Computed values

With r2SCAN meta-GGA, we obtain for Rh2(SeO3)3 (P63/m) a static k value of 8.